Formula  Symmetry  Case  Theory  Remark  Surface energy γ [J m⁻²]
SnTiO3  No. 11  (010) slab, film thickness 5.6 Å  DFT-HSE06  -  0.61
Pd7In  No. 139  (100) slab, film thickness 3.9 Å  DFT-PBEsol  -  1.80
BaAl2Te4  No. 125  (101) slab, film thickness 5.2 Å  WC  doubtful: it includes the strain energy of another functional's geometry  0.27
HfAsP  No. 129  (100) slab, film thickness 14.3 Å  DFT-r2SCAN  -  1.42